Simulation summary

Q: What does GGA-PBEsol give for P-for-Ru substitution at the Σ9 (221)[1-10] STGB of CsCl-type RuAl (one solute atom per 0.80 nm²) (remark: not checked against measurements)?
A: The minimum segregation energy over all sites, relative to a substitutional site in bulk RuAl (negative if bound) is -1.84 eV.

Task: estimate the r²SCAN result for the Mn_Ru substitutional defect at the RuAl(110)/Ti(0001) coincidence-lattice interface (substituting on the most open Ru site, one solute atom per 1.26 nm², matched at 10:18 surface cells, rotated by 5.3°, Ti strained by -2.2% and -4.2%) (remark: not checked against measurements; an idealized interface, with no sites tried inside the Ti).
Answer: energy change on moving the solute from a substitutional site in bulk RuAl to the segregation site 0.66 eV